Simulation summary

We ran r²SCAN on monoclinic Ag2Ga2SSe3 [C2, monoclinic] and found that its formation enthalpy is -0.57 eV/atom. We ran r²SCAN+SOC on orthorhombic GaB4N4Sb [Imm2, orthorhombic] and found that its formation enthalpy is -0.21 eV/atom. When hexagonal LaRu2Zn3 [P6/mmm, hexagonal] is calculated with r²SCAN+SOC, the formation enthalpy is -0.19 eV/atom. When Cu2SnCl6 [R-3] is calculated with TM (remark: doubtful: it includes the strain energy of another functional's geometry), the formation enthalpy is -0.78 eV/atom. We ran MS1 on orthorhombic AgCu2 [Immm, orthorhombic] and found that its formation enthalpy is 0.09 eV/atom. When tetragonal MgGa2SiAs4 [I-42m, tetragonal] is calculated with PET-OMat-S+D3(BJ) (machine-learned potential), the formation enthalpy is -0.26 eV/atom. When cubic Ca3MgO [Pm-3m, cubic] is calculated with GGA-PBEsol, the formation enthalpy is -1.19 eV/atom. We ran LDA on Cu3In [Pm-3m] and found that its formation enthalpy is 0.06 eV/atom. We ran HSE on monoclinic Sn3PbS3Se [Cm, monoclinic] and found that its formation enthalpy is -0.41 eV/atom. When Pt3Pd2Cu [P-3m1] is calculated with OFR2, the formation enthalpy is -0.07 eV/atom. We ran GGA-PBEsol on GaBi [P4/nmm] and found that its formation enthalpy is 0.04 eV/atom. We ran PET-MAD-S 1.6 (machine-learned potential) on orthorhombic BaYPt2 [Amm2, orthorhombic] and found that its formation enthalpy is -0.98 eV/atom.